pristine Cu(111) against a methylated amorphous SiO₂ model of SiOCH bearing 2.8 Si-CH₃ and 1.4 OH groups per nm², initial uptake of RuO4 after the inhibitor 2,2,6,6-tetramethyl-3,5-heptanedione (enol) (100 Pa; a layer with a one-molecule gap in each cell wherever it stays), precursor at 10 Pa
functional: transition-state theory on rev-vdW-DF2//r2SCAN+rVV10 (no better than guessing on published processes)
remark: this method missed its lab check on sticking probabilities; first steps on ideal surfaces, not a film's selectivity; one patch of a glass that a learned potential made; the slab may have a lower form; this approach missed its lab check on selectivity; uptake on Cu(111) may be too high; uptake on SiOCH may be too low
log10 of the relative uptake rate on Cu(111) versus SiOCH at 150 °C: 13.8
log10 of the relative uptake rate on Cu(111) versus SiOCH at 250 °C: 11.9
log10 of the relative uptake rate on Cu(111) versus SiOCH at 350 °C: 10.6